BaFe2OS2 in Pmmn, (100) surface plane, 7.7 Å film; DFT-PBEsol; density of states within about 0.2 eV of the Fermi energy: 0.487 states/eV per atom; maximum spin magnetic moment on a single atom: 2.664 μ_B
tantalum tungsten sulfide (TaW3S8) in Cm, freestanding sheet, 2 layers; r2SCAN+rVV10; density of states within about 0.2 eV of the Fermi energy: 0.262 states/eV per atom
ZrTiS2 in P4mm, (110) surface, 4.9 Å film; RPBE; density of states within about 0.2 eV of the Fermi energy: 0.658 states/eV per atom
FeCoPtNi in P4mm, (110) surface, 7.3 Å film; DFT (r2SCAN); density of states within about 0.2 eV of the Fermi energy: 0.803 states/eV per atom; electron spin polarization in an energy window around EF: -54.96 %; maximum spin magnetic moment on a single atom: 3.204 μ_B